When the reaction Al(CH3CH(CH2)CH3)2* + ScI3* → Al(CH3CH(CH2)CH3)2I* + ScI2* on Al/Sc-terminated Al3Sc(111) is calculated with harmonic transition-state theory on RPBE//rev-vdW-DF2 (remark: close to its periodic image, so may depend on the cell's size), the log10 of the forward rate constant in s⁻¹ (200 °C, per site at unit coverages) is -3.9, the log10 of the forward rate constant in s⁻¹ (300 °C, per site at unit coverages) is -1.0 and the log10 of the forward rate constant in s⁻¹ (400 °C, per site at unit coverages) is 1.0.
We ran PBE0-D3(BJ)/SMD//B3LYP-D4 on the aqueous cleavage of the Si-N bond of Si(OH)3-NHSi(OH)3 (a cluster model of silicon nitride) by water (3 further explicit waters, in pure water, an alternative to the lowest path found, associative path) (remark: this method missed its lab check; ωB97M-V's Si-N barriers are far below those from measured etch rates) and found that its Gibbs energy barrier at 25 °C (largest rise from the reactants or any minimum reached first) is 66.3 kJ/mol.
When the elementary step SiI2OCH(CH2N(CH3)2)(CH3)* → SiI2* + dmap* over Ni-terminated δ-Ni2Si(100) in the b < a < c setting (dmap: 1-dimethylamino-2-propoxide) is calculated with harmonic transition-state theory on optB88-vdW//rev-vdW-DF2 (remark: the same calculation in rev-vdW-DF2 missed its lab check on barriers; a lower path, on which other bonds change too, may exist), the log10 of the forward rate constant in s⁻¹ (200 °C) is -0.6, the log10 of the forward rate constant in s⁻¹ (300 °C) is 1.7 and the log10 of the forward rate constant in s⁻¹ (400 °C) is 3.3.
We ran LAK on r2SCAN geometries on an O atom (bonded to 2 Ga and 2 Zn; 3.50 Å from the defect) at an O vacancy (charge +2; the missing O was bonded to 1 In, 1 Ga and 2 Zn; nearest metals Zn at 1.8 Å, In at 2.1 Å, Zn at 2.5 Å, Ga at 2.7 Å and Zn at 3.1 Å) in a-InGaZnO (In:Ga:Zn = 2:1:3) (remark: such values missed their lab check; a learned potential made the glass; includes a lasting rearrangement of the glass) and found that its quadrupole coupling C_Q of ¹⁷O is 2.90 MHz.
When the dissociation of adsorbed HCN into adsorbed CN and H on Ru(10-15) is calculated with r2SCAN+rVV10//rev-vdW-DF2 (remark: the same calculation in rev-vdW-DF2 missed its lab check), the activation barrier from the adsorbed reactant is 0.31 eV and the energy of the transition state relative to the gas-phase reactant is -2.63 eV.
We ran HSE06 on r2SCAN geometries on SiGe (F-43m) with P on 3.7% of the Si sites (8.7×10²⁰ cm⁻³) (ordered alloy, periodic array of neutral dopants, at the undoped r2SCAN lattice, no spin-orbit coupling) (remark: not checked against measurements) and found that its shift of the valence band edge on doping (aligned at the host's cores) is -0.059 eV, its spectral weight kept by the valence band edge is 98 %, its share of the valence band edge on P is 1.4 %, its shift of the conduction band edge on doping (aligned at the host's cores) is -0.074 eV, its spectral weight kept by the conduction band edge is 97 % and its share of the conduction band edge on P is 3.8 %.
We ran LAK on r2SCAN geometries on a Zn atom (bonded to 4 O; 2.72 Å from the defect) at interstitial H (charge -1; as H on metal; nearest metals Ga at 1.6 Å, Zn at 2.1 Å, Ga at 2.6 Å, Zn at 2.7 Å and Ga at 3.1 Å) in a-InGaZnO (In:Ga:Zn = 1:1:2) (remark: such values missed their lab check; a learned potential made the glass; usually not the lowest form at this charge) and found that its quadrupole coupling C_Q of ⁶⁷Zn is 24.0 MHz.
We ran r2SCAN-D4//ωB97X-D3(BJ) on the gas-phase DEA reaction GaOI + e⁻ → GaO⁻ + I (remark: not checked against measurements) and found that its thermochemical threshold energy at 0 K is 0.13 eV.
When an O dangling bond (backed by one Si) near the interface of SiO2 on Si(110) (within non-crystalline SiO2, 5.8 Å from interface no. 1) is calculated with DFT-HSE06 (remark: one site in one model; one charge is only metastable; this method missed its lab check), the transition level above valence band of Si (0/-1) is -0.41 eV, the transition level below conduction band of Si (0/-1) is 1.54 eV, the transition level above valence band of amorphous SiO2 (0/-1) is 3.13 eV and the transition level below conduction band of amorphous SiO2 (0/-1) is 4.34 eV.
We ran RPBE//r2SCAN+rVV10 on the etch step ClF3(g) → ClF2 (on 1 Ge) + F (on 1 Ge) (ClF3 breaking its Cl-F bond) on bare Ge(100), with buckled dimers (p(2×2)) (1.28 nm² cell) (remark: not checked against measurements) and found that its reaction energy (from the separated reactants to the product) is -4.38 eV.
We ran DFT-HSE06 on a B_Si-F_O pair in low quartz (SiO2) (charge -1, spin 1/2, about C1 symmetry, nucleus: O with 2 Si at 1.60 to 1.65 Å, 1.65 Å from the atom with the most spin, the higher in isotropic coupling's size of 2 such) (remark: this charge is never the stable one) and found that its net p spin on the atom (in its PAW sphere) is 0.023 electrons.
When Pca2_1 ZrO2:Y with 6.25% Y on the cation sublattice and 1.56% compensating plus 1.56% uncompensated V_O on the O sublattice (cell and ions relaxed to zero stress, single Zr30Y2O62 SQS cell, single-domain state, 1 along the long axis, 3 along P measured from the fluorite phase) is calculated with r2SCAN+rVV10 (remark: not checked against measurements), the elastic constant C44 is 80 GPa, the elastic constant C55 is 75 GPa and the elastic constant C66 is 106 GPa.
We ran LAK on r2SCAN geometries on an O atom (of a hydroxyl; neighbours Ga at 1.95 Å (which has 4 O), Zn at 2.19 Å (4 O), In at 2.39 Å (6 O); H at 0.972 Å; 0.97 Å from the defect) at interstitial H (charge -1; as a hydroxyl; nearest metals In at 2.5 Å, Ga at 2.5 Å, Ga at 2.6 Å, Zn at 2.6 Å and In at 3.1 Å) in low-density a-InGaZnO4 (ρ = 5.53 g/cm³) (remark: such values missed their lab check; a learned potential made the glass; metals trap two of the electrons, and in HSE06 such forms are almost never as stable as charge +1; includes a lasting rearrangement of the glass) and found that its quadrupole coupling C_Q of ¹⁷O is -6.29 MHz and its field-gradient asymmetry η is 0.32.
We ran rev-vdW-DF2 on the reaction (CH3)2NNH2* → N(CH3)2* + NH2* on N/Ti-terminated TiN(100) (remark: not checked against measurements) and found that its reaction energy (each species adsorbed separately) is -1.31 eV.
We ran DFT-r2SCAN on a suspended (111)-oriented film, 0.73 nm in thickness, of W [Im-3m] (8 ML thick) (remark: magnetic here, unlike the bulk, perhaps spuriously) and found that its relaxed interlayer spacing (layers 1 and 2 from the top) is 0.737 Å, its relaxed interlayer spacing (layers 2 and 3 from the top) is 0.727 Å and its relaxed interlayer spacing (layers 3 and 4 from the top) is 1.058 Å.
When an O atom (bonded to 2 In and 1 Ga at 1.85 to 2.17 Å) in In-Ga-O in the amorphous phase (In:Ga at. ratio 3:1) (defect-free, melt-quenched sample 1) is calculated with r2SCAN with semicore states (remark: such values missed their lab check; a learned potential made the glass), the quadrupole coupling C_Q of ¹⁷O is 4.28 MHz.
When Al(CH3CH(CH2)CH3)F2* → AlF2* + CH3CH(CH2)CH3* on RhAl(110) (mixed Al/Rh termination) is calculated with harmonic transition-state theory on r2SCAN+rVV10//rev-vdW-DF2 (remark: the same calculation in rev-vdW-DF2 missed its lab check on barriers), the log10 of the forward rate constant in s⁻¹ (200 °C) is 9.5, the log10 of the forward rate constant in s⁻¹ (300 °C) is 10.1, the log10 of the forward rate constant in s⁻¹ (400 °C) is 10.5, the log10 of the backward rate constant in s⁻¹ (300 °C, per site at unit coverages) is 9.8 and the log10 of the reaction probability per collision from the gas (300 °C) is 0.0.
When RuSi [Pm-3m] is calculated with PBEsol on rescaled r2SCAN geometries (remark: not checked against measurements), the bulk ballistic conductance per area at 300 K (along [011]) is 0.451 ×10¹⁵ S/m².
We ran RPBE//rev-vdW-DF2 on *SiBr3Cl → *SiBr2Cl + *Br on C54-TiSi2(111) (Si-terminated) and found that its energy of the transition state relative to the gas-phase reactant is 0.89 eV.
We ran r2SCAN on HSE06 geometries on interstitial B in 4H-SiC [P63mc] (4H polytype, charge 0, spin 1/2, about Cs symmetry, nucleus: C with 4 Si at 1.88 to 1.91 Å, 2.99 Å from the atom with the most spin) (remark: this charge is never the stable one) and found that its net spin on the atom (in its Voronoi cell) is 0.009 electrons.
When gaseous HfCl3 (name: hafnium trichloride) is calculated with ωB97X-D3(BJ), the Hirshfeld charge on the Hf atom is 0.57 e, the Hirshfeld charge on each Cl atom is -0.19 e, the Hirshfeld spin population on the Hf atom is 0.95 and the Hirshfeld spin population on each Cl atom is 0.02.
When Mo(CO)6 adsorbed on a full inhibitor layer of (dimethylamino)trimethylsilane (bound by SiMe3(NMe2) + H* → SiC3H9* + C2H7N; 2.7 per nm²), less one molecule per cell, on a-Al2O3 with a surface OH coverage of 7.2 per nm² (1.11 nm² supercell) is calculated with r2SCAN+rVV10 (remark: not checked against measurements; one patch of a glass that a learned potential made; the slab has a lower form), the molecular adsorption energy (negative if bound) is -0.69 eV.
We ran rev-vdW-DF2 on r2SCAN+rVV10 geometries on a lone Ne atom on a substrate-free monolayer of hexagonal BN with one vacant B site (remark: r2SCAN+rVV10 missed its lab check on the few such cases measured) and found that its adsorption energy (in its physisorption well, negative if bound) is -0.039 eV.
When the reaction Pb (adatom) + Si (top layer) → Pb (top layer) + Si (adatom) (an adatom's exchange into the top layer) on clean Si(001)-2×1 at an in-plane strain of +3.0% (2.51 nm² surface cell) is calculated with r2SCAN+rVV10, the zero-point correction to the reaction energy is -0.01 eV.